| Formula | Theory | Remark | log10 k_f(200 °C) in s⁻¹ | log10 k_f(300 °C) in s⁻¹ | log10 k_f(400 °C) in s⁻¹ | log10 of the reaction probability per incident gas molecule at 300 °C |
|---|---|---|---|---|---|---|
| reaction SiH3I(a) → SiH2I(a) + H(a) on δ-Ni2Si(100), Ni termination, b < a < c axis convention | harmonic transition-state theory on rev-vdW-DF2 | this method missed its lab check on barriers; it probably has a faster way to split | 13.0 | 13.1 | 13.1 | 0.0 |